Calculations on Ba2Sr2HfNbTi2O12 (P-4m2) with GGA-PBEsol (remark: doubtful: the cell and its end members may not have kept one structure) yield an energy of mixing from BaSrHfTiO6 and BaSrNbTiO6 in the P4/nmm structure of 1.166 meV/atom.